DFT-LDA predicts that the point defect Mo_Se⁰ in 2H-MoSe2 (24-atom supercell) has a net spin magnetic moment per cell of 2 μ_B and a largest atomic spin magnetic moment of 1.451 μ_B. r2SCAN meta-GGA gives tetragonal O3RuSr [I4/mcm] (remark: doubtful: it includes the strain energy of another functional's geometry) an E_f of -2.04 eV atom⁻¹. DFT (PBE) predicts that Hf2O8TiZr [C222] (remark: doubtful: the cell and its end members may not have kept one structure) has an enthalpy of mixing ΔH_mix from the I-4m2 end members HfZrO4 and HfTiO4 of 4.705 meV/atom. DFT (PBE) predicts that C2CrMo (10-10) [P-3m1] (d_slab = 9.7 Å) (remark: doubtful) has an average DOS within approximately ±0.2 eV of the Fermi level of 0.542 states/eV per atom. DFT-LDA predicts that the point defect V_Sn⁰ (6-fold site) in GeN8Si2Sn3 [Imm2] (28-atom supercell) (remark: doubtful: the moment doesn't fit the electron count, so bands are partly filled on this k-mesh) has a net spin magnetic moment per cell of 3.876 μ_B and a largest atomic spin magnetic moment of 0.218 μ_B. DFT (PBE) gives the point defect Nb_Hf in HfO8SiZr2 [Cmmm] (1 in every 4 substituted) a net spin magnetic moment per cell of 1 μ_B. MACE-MPA-0+D3(BJ) (machine-learned potential) predicts that Cd4Te3S [P-43m] has a cell volume per atom of 32.2 Å³/atom. DFT (PBE) predicts that the point defect S_i⁰ in 1T-NbS2 (biaxially strained by +1% in the (0001) plane, cell of 27 atoms) has an average DOS within approximately ±0.4 eV of the Fermi level of 0.370 states/eV per atom. PBE+D3(BJ) gives a 2D form of 2H β-GaSe (number of layers: 1) an E_f of -0.51 eV atom⁻¹. optB88-vdW predicts that the point defect Ge_P in hexagonal Li3P (12.5% Ge-doped, under +2% (0001) epitaxial strain) (remark: doubtful) has a net spin magnetic moment per cell of 0.004 μ_B and a largest atomic spin magnetic moment of 0.002 μ_B. When O3SiZn (phase not stated) is measured, the formation enthalpy is -2.612 eV/atom (298 K). DFT (PBEsol) predicts that O3SiZn [C2/m] has an E_f of -2.26 eV atom⁻¹. DFT (PBEsol) predicts that Bi2Mg2Sr (11-20) [P-3m1] (d_slab = 4.8 Å) has a surface energy of 0.53 J m⁻². GFN1-xTB (tight binding) gives the point defect Nb_Mo in MoS6W2 [P1] (1 in every 4 substituted) a theoretical widest DOS gap near the Fermi level EF of 1.383 eV and a theoretical energy gap between occupied and unoccupied states of 0.000 eV. DFT (PBEsol) predicts that Cu2NiPt (010) [Cm] (d_slab = 4.0 Å) has an average DOS within approximately ±0.2 eV of the Fermi level of 0.929 states/eV per atom and a largest atomic spin magnetic moment of 0.699 μ_B. r2SCAN meta-GGA predicts that the point defect H_i⁰ in AlC4SiTi6 [P-6m2] (48-atom supercell, elemental reference states) has an energy of formation of -0.21 eV. SCAN predicts that a neutral Hg vacancy in CsCl-type LiHg [Pm-3m] (32-atom cell) has an average DOS within approximately ±0.4 eV of the Fermi level of 0.307 states/eV per atom.